Computed values

Crystal & Symmetry & Method & E$_b$ (hydrogenic donor) [meV] & Donor Bohr radius [Å] & Static permittivity ε$_s$ in the screened Coulomb potential of a point charge \\
\hline
sodium lanthanum titanate & Pmn2$_1$ & r2SCAN meta-GGA & 0.3 & 89.0 & 289.9 \\